First-principles data

sodium strontium fluoride (NaSr4F10) [#12] by HSE06 hybrid DFT => calculated smallest direct gap 3.44 eV
Rb2KYCl6 [P21/c] by HSE06 hybrid DFT => calculated smallest direct gap 6.93 eV, calculated SOC-corrected band gap 6.86 eV
rubidium zinc palladium fluoride (Rb2ZnPdF6) [#225] by HSE06 hybrid DFT => calculated smallest direct gap 3.48 eV
potassium lithium lead fluoride (KLiPbF4) [#11] by HSE06 hybrid DFT => calculated smallest direct gap 5.75 eV, calculated SOC-corrected band gap 5.35 eV, calculated direct gap E_g,dir with spin-orbit coupling included 5.37 eV
zinc titanium nitride (ZnTiN2) [#33] by HSE06 hybrid DFT => calculated smallest direct gap 3.97 eV, calculated SOC-corrected band gap 3.53 eV
barium lanthanum aluminum telluride (Ba2LaAlTe5) [#36] by HSE06 hybrid DFT => calculated smallest direct gap 1.65 eV, calculated SOC-corrected band gap 1.41 eV, calculated direct gap E_g,dir with spin-orbit coupling included 1.41 eV
CdCsAsCl6 [#149] by HSE06 hybrid DFT => calculated smallest direct gap 4.56 eV, calculated SOC-corrected band gap 4.39 eV, calculated direct gap E_g,dir with spin-orbit coupling included 4.46 eV
CsLuGeSe3 [P21/m] by HSE06 hybrid DFT => calculated smallest direct gap 1.61 eV, calculated SOC-corrected band gap 1.52 eV
SrCsBr2Cl [#127] by HSE06 hybrid DFT => calculated smallest direct gap 5.92 eV, calculated SOC-corrected band gap 5.75 eV, calculated direct gap E_g,dir with spin-orbit coupling included 5.75 eV
C14H10Br2N2 [#14] by HSE06 hybrid DFT => calculated smallest direct gap 3.19 eV, calculated SOC-corrected band gap 2.95 eV
CaSnO3 [I4/mcm] by HSE06 hybrid DFT => calculated smallest direct gap 4.05 eV, calculated SOC-corrected band gap 4.05 eV, calculated direct gap E_g,dir with spin-orbit coupling included 4.05 eV; vs observed: CaSnO3 (orthorhombic perovskite, Pnma): band gap = 4.4 eV
Na3HO [P21/m] by HSE06 hybrid DFT => calculated smallest direct gap 3.54 eV, calculated SOC-corrected band gap 3.52 eV